## NH$_{2}$ adsorbed on Rh(111) with an Cl precoverage of 7.0 nm⁻², 1.01 nm² cell
rev-vdW-DF2 results
net Bader charge of the adsorbate: -0.13 e
ΔWF on adsorption: -0.01 eV
highest unscaled harmonic adsorbate frequency ω$_{max}$: 3360 cm^-1

## rutile SnO2 in P42/mnm, Pt on Sn's site, neutral
r2SCAN meta-GGA results
Pt off-site displacement Δr: 0.00 angstrom